Formula; Space group; System; Theory; Ionization energy [eV]
CuAl2Se3I(010) surface; Cm; film 7.8 angstroms in thickness; DFT-PBEsol; 5.1
CoO8Cl2; -; sheet; DFT-HSE06; 9.3